Calculated properties

crystal; symmetry; case; theory; Bader atomic charge at a single O site (distance to defect centre: 1.0 Å) [e]; q_Bader(Si) averaged over 2 atoms 1.8 Å from the defect center [e]; Bader atomic charge at a single O site (distance to defect centre: 2.0 Å) [e]; Bader atomic charge at a single O site (distance to defect centre: 2.4 Å) [e]; partial charge q from Bader analysis of one O atom 2.9 Å away from the defect center, the lower in signed value of 2 types there [e]; q_Bader(O) for one atom 2.9 Å from the defect center (higher of 2 distinct values at this distance) [e]
alpha-quartz SiO2; P3221; P on Si's site next to a vacancy of Si, charge -3; r2SCAN meta-GGA; -1.61; 3.23; -1.60; -1.60; -1.54; -1.45